We ran r2SCAN on iodine on the tellurium site (I_Te) in trigonal BiPd2Te3 (space group P-3m1) (1 in 18) and found that its electronic density of states near the Fermi level (within about 0.4 eV) is 0.474 states/eV per atom.